Calculated properties

Formula, Space group, Case, Functional, Remark, A_iso(⁶⁹Ga) [MHz], ⁶⁹Ga anisotropic hyperfine parameter b (A∥ = a + 2b) [MHz]
wurtzite GaN, P63mc, "Be on Ga's site next to Mn on Ga's site, charge +1, spin 1, about Cs symmetry, nucleus: Ga with 4 N at 1.92 to 2.02 Å, 3.16 Å from the atom with the most spin, mean of 2 alike", HSE06 hybrid DFT, the isotropic part lacks core polarization, 36.1, 1.94
beta-Ga2O3, C2/m, "Mn on Ga's site, charge -1, spin 5/2, on the Ga site with 6 O at a mean 2.00 Å, about Cs symmetry, nucleus: Ga with 4 O at 1.80 to 1.87 Å, 3.27 Å from the atom with the most spin, mean of 2 alike", HSE06 hybrid DFT, the isotropic part lacks core polarization, 5.74, 0.47